Calculated properties

V_O + 2 H near the a-La2O3/a-SiO2 interface (within non-crystalline La2O3, 0.5 Å from interface no. 1) was studied in TASK (remark: one site in one model; the passivant doesn't stay bonded at the defect; includes a wider rearrangement of the stack; an unsure charge correction; the same calculation in HSE06 missed its lab check), where its Fermi level above the amorphous La2O3 VBM at which charge states +4 and +2 have equal formation energy equals 2.03 eV.